Simulation summary

Task: estimate the DFT (PBEsol) result for trigonal CaBa₂Sb₂ in P3̄m1 (at the lattice parameters of Ba₂SrSb₂).
Answer: mean NN distance 3.430 angstrom and average distance from the Ca site to its 12 nearest neighbors 3.774 angstrom

Task: estimate the HSE06 hybrid DFT result for CsCdCuSe2 in Cmme (on the lattice of CsMgCuSe2).
Answer: mean NN distance 2.641 angstrom and average distance from the Cd site to its 4 nearest neighbors 2.692 angstrom

Task: estimate the DFT (PBEsol) result for RhSn in P63/mmc (on the lattice of RhBi).
Answer: mean NN distance 2.761 angstrom and average distance from the Sn site to its 6 nearest neighbors 2.761 angstrom

Q: What does r2SCAN meta-GGA give for RaAuSeF in P4/nmm (on the lattice of RaAuSF)?
A: The mean NN distance is 2.718 angstrom and the average distance from the Se site to its 4 nearest neighbors is 2.747 angstrom.

Q: What does r2SCAN meta-GGA give for hexagonal ordered Sn₀.₅Ge₀.₅ in P6₃mc (+1% strain along the [0001] axis, no transverse cell relaxation)?
A: The mean NN distance is 2.655 angstrom, the minimum distance from Ge to its nearest neighbors is 2.655 angstrom and the maximum distance from Ge to its first-shell neighbors is 2.681 angstrom.

Q: What does r²SCAN+D3(BJ) give for TaSe2 in P-6m2 (-3% biaxial strain in the (0001) plane, other dimensions held)?
A: The mean NN distance is 2.567 angstrom, the minimum distance from Se to its nearest neighbors is 2.565 angstrom and the maximum distance from Se to its first-shell neighbors is 2.570 angstrom.

Task: estimate the r2SCAN meta-GGA result for orthorhombic Cu₂ZnMg₂O₅ in Imm2 (at the lattice parameters of Mg₂ZnCd₂O₅).
Answer: mean NN distance 2.045 angstrom and average distance from the Cu site to its 4 nearest neighbors 2.063 angstrom

Task: estimate the r2SCAN meta-GGA result for TaNb3As2P2 in Cm (-3.6% biaxial strain in the (001) plane, other dimensions held).
Answer: mean NN distance 2.494 angstrom, minimum distance from Nb to its nearest neighbors 2.465 angstrom and maximum distance from Nb to its first-shell neighbors 2.593 angstrom

Q: What does r2SCAN meta-GGA give for tetragonal HfRu₂Ge₂ in I4/mmm (at the lattice parameters of Co₂HfGe₂)?
A: The mean NN distance is 2.411 angstrom and the average distance from the Ru site to its 4 nearest neighbors is 2.325 angstrom.

Task: estimate the r2SCAN meta-GGA result for NbCoPb in F-43m (on the lattice of NbIrPb).
Answer: mean NN distance 2.723 angstrom and average distance from the Co site to its 8 nearest neighbors 2.723 angstrom

Task: estimate the r2SCAN meta-GGA result for hexagonal CoB in P6₃/mmc (at the lattice parameters of PtB).
Answer: mean NN distance 2.088 angstrom and average distance from the Co site to its 6 nearest neighbors 2.333 angstrom

Q: What does r2SCAN meta-GGA give for delafossite CuYO₂ in R3̄m (applied [112̄0]–[11̄00] shear of +3%)?
A: The mean NN distance is 1.930 angstrom, the minimum distance from Cu to its nearest neighbors is 1.817 angstrom and the maximum distance from Cu to its first-shell neighbors is 1.817 angstrom.

Task: estimate the r2SCAN meta-GGA result for tetragonal Pd₂TiCa in P4/mmm (at the lattice parameters of CaTiNi₂).
Answer: mean NN distance 2.693 angstrom and average distance from the Pd site to its 5 nearest neighbors 2.655 angstrom

Q: What does r2SCAN meta-GGA give for orthorhombic BiCaO₂Cl in Cmcm (at the lattice parameters of PbBiO₂Cl)?
A: The mean NN distance is 2.467 angstrom and the average distance from the Ca site to its 4 nearest neighbors is 2.330 angstrom.

Q: What does r2SCAN meta-GGA give for L12 Ni₃Cr in Pm3̄m (+2% strain along the [001] axis, no transverse cell relaxation)?
A: The mean NN distance is 2.495 angstrom, the minimum distance from Cr to its nearest neighbors is 2.495 angstrom and the maximum distance from Cr to its first-shell neighbors is 2.520 angstrom.

Task: estimate the r2SCAN meta-GGA result for monoclinic NbYSe₄ in C2/c ((010) plane strained biaxially by +2%, remaining dimensions unchanged).
Answer: mean NN distance 2.603 angstrom, minimum distance from Nb to its nearest neighbors 2.456 angstrom and maximum distance from Nb to its first-shell neighbors 2.743 angstrom

Task: estimate the r2SCAN meta-GGA result for HfTiN2 in I41/amd (on the lattice of HfZrN2).
Answer: mean NN distance 2.270 angstrom and average distance from the Ti site to its 6 nearest neighbors 2.283 angstrom

Q: What does r2SCAN meta-GGA give for tetragonal NiBa₃O₄ in I4/mmm (at the lattice parameters of Ba₃PtO₄)?
A: The mean NN distance is 2.256 angstrom and the average distance from the Ni site to its 4 nearest neighbors is 1.933 angstrom.

Q: What does r2SCAN meta-GGA give for orthorhombic Al₂GaN₃ in Cmc2₁ (at the lattice parameters of InAl₂N₃)?
A: The mean NN distance is 1.962 angstrom and the average distance from the Ga site to its 4 nearest neighbors is 2.025 angstrom.

Q: What does r2SCAN meta-GGA give for monoclinic ordered SiS₀.₅Se₁.₅ in C2 (at the lattice parameters of Ge₂SSe₃)?
A: The mean NN distance is 2.231 angstrom and the average distance from the Si site to its 4 nearest neighbors is 2.266 angstrom.

Q: What does r²SCAN+rVV10 give for trigonal Zr₃Se₄Te₂ in P3̄m1 (at the lattice parameters of Sn₃Se₄Te₂)?
A: The mean NN distance is 2.752 angstrom and the average distance from the Zr site to its 6 nearest neighbors is 2.777 angstrom.

Task: estimate the r2SCAN meta-GGA result for hexagonal HfNbCGa in P6₃mc (at the lattice parameters of HfNbCSn).
Answer: mean NN distance 2.429 angstrom and average distance from the Ga site to its 12 nearest neighbors 3.125 angstrom

Task: estimate the r2SCAN meta-GGA result for MgV2S4 in C2/m (on the lattice of MgV2Se4).
Answer: mean NN distance 2.453 angstrom and average distance from the S site to the atoms in its nearest-neighbour shell 2.542 angstrom

Task: estimate the r2SCAN meta-GGA result for trigonal NbTaCN in P3̄m1 (at the lattice parameters of TaMoCN).
Answer: mean NN distance 2.204 angstrom and average distance from the Nb site to its 6 nearest neighbors 2.243 angstrom